Calculated properties

MS-B86bl gives the Zr-Ir-Zn-In compound ZrIrZnIn (F-43m, No. 216) (ε_[110] = +2%, uniaxial) a D(E) averaged from about 0.2 eV below to about 0.2 eV above E_F of 0.199 states/eV per atom, an average electron speed at the Fermi level of 2.548 10⁵ m/s, a ΔE vs. the undeformed cell of 0.676 meV/atom and a longitudinal stress in uniaxial tension (+) or compression (−) of 1.234 GPa.

r2SCAN+rVV10 predicts that SrCo2GeP (I4mm, No. 107) has an average volume per atom of 16.9 Å³/atom.